Computed values

[r2SCAN + transition-state theory with r2SCAN vibrations] lanthanum disilicide (LaSi2) (space group I41/amd, tetragonal), 0.2 at.% excess La (remark: this method missed its lab check on diffusion in compounds; leaves out a mechanism that could be faster; a lower path may exist): diffusion activation energy Q of La in the c direction at 300 °C (net atomic transport, not tracer) = 4.11 eV, base-10 logarithm of the net-transport diffusion coefficient of lanthanum along [001], as distinct from its tracer value, in cm²/s at 100 °C = -53.9, base-10 logarithm of the net-transport diffusion coefficient of lanthanum along [001], as distinct from its tracer value, in cm²/s at 300 °C = -34.5, base-10 logarithm of the net-transport diffusion coefficient of lanthanum along [001], as distinct from its tracer value, in cm²/s at 400 °C = -29.1, frequency factor D0 for net transport of lanthanum along c, as distinct from tracer diffusion = 40 cm²/s, activation volume ΔV* of the net-transport diffusion coefficient of La along c (not the tracer coefficient) = 2.59 atomic volumes